Simulation summary

1. Au2 Ni1 O2 Se2 Sr2 (I4/mmm): r2SCAN meta-GGA (remark: doubtful) frequency of the lowest Γ-point optical mode (negative values denote imaginary frequencies) -63.74 cm⁻¹